Calculated properties

- PdNiAgF6 (space group P42nm, #102): r2SCAN+U F 2p electron count per atom (filled states) 5.7, occupied F 2p band center relative to the Fermi level -4.28 eV
- C8H20N2O2Sn (space group Aea2, #41): r2SCAN+rVV10 calculated energy band gap 3.86 eV
- Al2Zn2AgCu2 (space group C2/m, #12): r2SCAN meta-GGA Fermi-level density of states 0.28 per eV per atom
- AcSr2SbO6 (space group P21/c, #14): r2SCAN meta-GGA Sr-site V_zz -5.89 ×10²¹ V/m², EFG asymmetry parameter η at the Sr site 0.39, magnitude of the Sr quadrupole coupling constant 43.4 MHz, highest nuclear quadrupole resonance frequency of strontium 7.15 MHz, Ac-site V_zz 14.3 ×10²¹ V/m², EFG asymmetry parameter η at the Ac site 0.98